First-principles data

* PdAgCu (space group P3m1): PBEsol (remark: without LO-TO splitting) highest optical phonon frequency at Γ 229 cm-1
* CaRh₃GaGe (space group P-6m2): HSE06 average volume per atom 17.0 A^3/atom
* AlVO4 (space group C2/m): SOGGA11 (remark: doubtful) reciprocal of the direction-averaged inverse hole effective mass 4.644 mₑ
* Nb5Fe (space group P4/mmm), +1.6% biaxial strain in the (001) plane, other dimensions held: MACE-MPA-0 (machine-learned potential) (remark: without LO-TO splitting) highest optical phonon frequency at Γ 219 cm-1